| compound | symmetry | case | functional | remark | result |
|---|---|---|---|---|---|
| H loss from Si₃H₈* to give SiH₃SiHSiH₃* and H* on the Si-terminated (101̄2) facet of NbSi₂ already carrying 6.5 Br adatoms per nm² | - | slab area 1.53 × 10⁻¹⁴ cm² per cell | RPBE//rev-vdW-DF2 | the surface itself rearranges; the layer rearranges into a higher form than its reference, and a lower one may exist; the barrier may be far too high, as the top wasn't joined to the reactant; getting through the layer probably has a higher barrier; no saddle, as the path falls straight to the products | E_max(proposed path) − E(gas-phase reactant) 2.27 eV |
| a-GaZnO (Ga:Zn = 5:1) | - | O atom (bonded to 3 Ga; 3.32 Å from the defect) at an O vacancy (charge 0; the missing O was bonded to 3 Ga; nearest metals Ga at 1.3 Å, Ga at 1.4 Å, Ga at 3.0 Å, Ga at 3.2 Å and Ga at 3.5 Å) | LAK on r2SCAN geometries | such values missed their lab check; a learned potential made the glass; includes a lasting rearrangement of the glass | NQCC C_Q for ¹⁷O 4.62 MHz |
| N/H anion-codoped Pca21 HfO₂, N on 1.56% and H on 1.56% of the anion sublattice | - | mechanically free Hf₃₂O₆₂NH cell, single-domain switching, spacer layers turning polar and polar layers nonpolar | r2SCAN+rVV10 | not checked against measurements | E_reversed − E_initial (dopants fixed in place) 17.6 meV per formula unit; half of the polarisation reversal 2P_s along the c-axis 53.8 μC/cm² |
| palladium at the Σ19 (116)[11̄0] symmetric tilt boundary of body-centered cubic Mo | - | areal solute density 1/0.61 nm⁻² | RPBE | the same calculation in r2SCAN missed its lab check | impurity segregation energy from substitutional solution in bulk molybdenum, energetically most favourable site (negative if bound) -1.30 eV |
| Ni/Co(0001) (single adatom, B step, triangular microfacet) | - | - | transition-state theory on RPBE | the same calculation in r2SCAN+rVV10 missed its lab check on barriers | terrace hopping rate per path at 25 °C 2.2e+10 s⁻¹; terrace hopping rate per path at 100 °C 5.6e+10 s⁻¹ |
| the aqueous cleavage of the Si-N bond of Si(CH3)3-NHSiH3 (a cluster model of SiCN) by two HF | - | 3 further explicit waters, etchant at 1 mol/L, its parts already together, associative path | PBE0-D3(BJ)/SMD//B3LYP-D4 | this method missed its lab check; the change with temperature is unreliable; ωB97M-V's Si-N barriers are far below those from measured etch rates | per-bond log10 TST rate (rate in s⁻¹) for 1 M preassociated etchant at T = 80 °C 5.5 |
| (101) surface of α-cristobalite SiO₂ with 4.9 Q³ silanols/nm² | - | band of the O-H stretch of weakly hydrogen-bonded OH bonded to Si (the higher in wavenumber of 2 such; one mode per cell) at the reacting site before the step Mg-O-H* + Hf(NMe2)4 → Mg-O-Hf(NMe2)3* + HNMe2 (earlier: MgCp2 binds at O-H and loses Cp as CpH, then H2O replaces the grafted group's Cp with OH, releasing CpH), computational cell 1.6 nm² in area | DFT-PBEsol | not checked against measurements; other bonds also changed, which the equation doesn't show; rough, from few k-points | IR intensity per cell summed over both in-plane directions 450 km/mol |
| Si (silicon) | - | Cuᵢ–Zn_{Si}, total magnetic moment 2 μB for q = +1 and 1 μB for q = 0 | DFT-HSE06 | the spin is unsure; such energies were too low in their lab check | vertical emission energy for radiative electron capture at charge state +1 0.98 eV; vertical valence-band-to-defect transition energy, initial charge +1 0.17 eV |
| AlN (aluminum nitride) | - | Sc_{Al}–O_{N}, charge 0, spin 1/2, about C1 symmetry, nucleus: N with 4 Al at 1.87 to 1.90 Å, 3.6 Å from the atom with the most spin | DD-PBE0 on HSE06 geometries | - | ¹⁴N isotropic hyperfine coupling constant 26.3 MHz; ¹⁴N dipolar HFCC A_dip (A∥ = A_iso + 2A_dip) 1.66 MHz; ¹⁴N nuclear quadrupole coupling constant -0.24 MHz; Voronoi atomic spin population ρ 0.051 electrons |
| rhombohedral yttrium oxyfluoride | - | point defect Nb_{Y} | DFT-HSE06 | - | zero-phonon energy for hole capture at a centre of charge +1 3.79 eV; Franck-Condon shift dFC for capture of a hole by a center of charge +1 1.41 eV; average phonon energy for hole capture in charge state +1 70 meV; S (Huang–Rhys, lower bound) for h⁺ capture at q = +1 20.1; classical energy barrier for hole capture by multiphonon emission at charge +1 1.01 eV; emission peak energy for radiative hole capture in charge state +1 2.39 eV |
| amorphous In-Zn oxide (In:Zn = 1:1) | - | Zn atom (neighbours O at 1.99, 2.01 and 2.03 Å; H at 1.66 Å; nearest metal Zn at 2.77 Å; 1.66 Å from the defect) at an O vacancy with one H 4.1 Å away (charge -1; as H on metal; the missing O was bonded to 2 In and 2 Zn; the metals nearest to the vacant site are Zn at 1.6 Å, In at 1.8 Å, In at 2.5 Å, In at 3.1 Å and Zn at 3.3 Å) | DFT-r2SCAN | not checked against measurements; a learned potential made the glass; metals trap two of the electrons, and in HSE06 such forms are almost never as stable as charge +1; without the cell's charged background, about 0.2 eV higher per unit of positive charge; with the core hole its sign may differ | Zn 1s binding energy shift in the initial-state approximation, relative to the Zn mean in the pristine film 0.71 eV; change in the atom's initial-state Zn 1s binding energy on introducing the defect 0.31 eV |
| antipolar Pbca Hf₀.₅Zr₀.₅O₂ (211) slab in vacuum (5 cation layers) | - | 4 O replaced (2 F for each) per 90 Å² surface cell per side, layer-by-layer Hf/Zr ordering, indices of the 10.0 × 5.2 × 5.1 Å bulk cell | one-shot HSE06 on r2SCAN+rVV10 orbitals and geometries | not checked against measurements | γ_surf (mean of both faces, relative to the crystal and free HF and H2O at 0 K) -0.19 J/m2; formation energy relative to bulk monoclinic P21/c and gas-phase HF and H₂O at 0 K 1.3 meV per cation; energy of the parent bulk crystal relative to the bulk monoclinic (P21/c) phase 54.8 meV per cation; reaction energy ΔEr of the pristine film with HF, releasing H₂O, per O replaced by 2 F (negative if favourable) -1.946 eV; ionisation energy change ΔIE from the bare film (bulk band-edge reference, two-face average) 0.81 eV |
| V₂AlC (vanadium aluminum carbide) | P6₃/mmc | point defect Mg_{Al} | optB86b-vdW on r2SCAN geometries | not checked against measurements | solution energy of Mg relative to bulk Mg and bulk Al 1.13 eV |
| *Pt(CH₂CHCH₂)₂ + *H → *Pt(CH₂CHCH₂) + *CH₃CHCH₂ on Pt(111) | - | - | optB88-vdW//rev-vdW-DF2 | this method puts whole depositions too far uphill | surface reaction energy ΔE, each adsorbate in its own cell -0.17 eV |
| monoclinic zirconia | P2₁/c | Hᵢ–Cl_{O}, charge -1, spin 1/2, on the O site with 3 Zr at a mean 2.09 Å, about C1 symmetry, nucleus: Zr with 7 O at 2.05 to 2.28 Å, 3.17 Å from the atom with the most spin | DFT-HSE06 | hardly checked against measurements for such a metal; much of the isotropic part may be the PAW potential's error; the isotropic part is numerically unsure by about 3 MHz; the orbital term is left out, and may be large; the isotropic part lacks core polarization | zirconium-91 principal hyperfine coupling (smallest in magnitude) 12.5 MHz; A(⁹¹Zr) principal value (middle in magnitude) 23.2 MHz; largest-magnitude principal value of the ⁹¹Zr hyperfine tensor 28.2 MHz |
| clean β-Ga₂O₃ (010) surface | - | ordered monolayer of the thiol C4H10S (R-SH → RS* + H*, R = butyl, H* on a surface anion), 2.91 molecules/nm², 2 per cell | rev-vdW-DF2 | this kind of calculation missed its lab check; such tilts were far too large | mean tilt angle θ of the tails relative to the surface normal 56 ° |